First-principles data

DFT-r2SCAN run on amorphous In-Ga-Zn-O (In:Ga:Zn = 5:1:3), 15 O atoms (those within 4 Å of the defect) at an O vacancy holding one H (charge +1; as H on metal; the missing O was bonded to 3 In and 1 Zn; nearest metals In at 2.0 Å, In at 2.2 Å, Zn at 2.2 Å, In at 2.7 Å and In at 3.5 Å) (remark: not checked against measurements; a learned potential made the glass; without the cell's charged background, about 0.2 eV higher per unit of positive charge) finished: average O 1s XPS binding-energy shift (initial-state approximation, referenced to the same atoms without the defect) = 0.09 eV
DFT-HSE06 run on ferroelectric orthorhombic hafnium(IV) oxide, N–H complex (N_O–Hᵢ), in its lowest form at each charge (remark: not checked against measurements) finished: formation energy change ΔE_form of the defect in charge state 0 for a -1.5% hydrostatic change in cell volume = 53 meV, formation energy change ΔE_form of the defect in charge state 0 for a +1.5% hydrostatic change in cell volume = -50 meV, formation enthalpy change of the defect in charge state 0 with -2% equibiaxial strain in the (001) plane = 112 meV, formation enthalpy change of the defect in charge state 0 with +2% equibiaxial strain in the (001) plane = -83 meV, change in defect formation energy at -1% strain under uniaxial stress along [100], charge state 0 = 18 meV, change in defect formation energy at +1% strain under uniaxial stress along [100], charge state 0 = -14 meV